Co3Si4 [C2/m] was studied in hybrid DFT (HSE06), where its electronic density of states near the Fermi level (within about 0.4 eV) equals 0.428 states/eV per atom.

Within OFR2, platinum on the titanium site in ordered Zr0.5Ti0.5Se2 [P2/m] (1 out of 4) is found to have an electronic density of states near the Fermi level (within about 0.4 eV) of 0.193 states/eV per atom.

Within HISS, a neutral Zr vacancy in Zr [Fm-3m] (27-atom cell) is found to have an electronic density of states near the Fermi level (within about 0.4 eV) of 1.077 states/eV per atom.

A neutral vacancy on the cobalt sublattice in CoIn6 [P4/mmm] (28-atom host supercell) was studied in BEEF-vdW, where its electronic density of states near the Fermi level (within about 0.4 eV) equals 0.579 states/eV per atom.

YHf2Ni9 [C2/m] was studied in rMS-RPBEl, where its electronic density of states near the Fermi level (within about 0.4 eV) equals 0.955 states/eV per atom.

Within BEEF-vdW, calcium on the strontium site in Sr2Cu3O5 [Cmmm] (1 out of 8) is found to have an electronic density of states near the Fermi level (within about 0.4 eV) of 0.265 states/eV per atom.

Scandium on the molybdenum site (site 2 of 2) in TaMo3Se8 [Imm2] (1 out of 6) was studied in r²SCAN+D3(BJ), where its electronic density of states near the Fermi level (within about 0.4 eV) equals 0.540 states/eV per atom.

Within DFT (r2SCAN), Ga3PAs2 [C2/m] is found to have an electronic density of states near the Fermi level (within about 0.4 eV) of 0.453 states/eV per atom, a VRH shear modulus G of 32.80 GPa, a Young's modulus E in the Hill approximation of 87.35 GPa, a VRH Poisson's ratio of 0.332, a polycrystalline longitudinal sound velocity of 4.686 km/s and a polycrystalline transverse sound velocity of 2.351 km/s.

La5Pd2Ga [Fmmm] was studied in HISS, where its electronic density of states near the Fermi level (within about 0.4 eV) equals 0.786 states/eV per atom.

Within r²SCAN+SOC, Ta4InC2As [P-6m2] is found to have an electronic density of states near the Fermi level (within about 0.4 eV) of 0.362 states/eV per atom.

Within DFT (r2SCAN), a neutral C interstitial in Ca4Cu3Zn [Pmm2] (32-atom cell) is found to have an electronic density of states near the Fermi level (within about 0.4 eV) of 0.541 states/eV per atom.

NbV2 [P63/mmc] was studied in hybrid DFT (HSE06), where its electronic density of states near the Fermi level (within about 0.4 eV) equals 0.711 states/eV per atom.